Simulation summary

elementary step CH₃NHCH* + * → CH₃NHC* + H* on Ru(10-11)
functional: r2SCAN+rVV10//rev-vdW-DF2
remark: the same calculation in rev-vdW-DF2 missed its lab check
activation barrier from the adsorbed reactant: 0.30 eV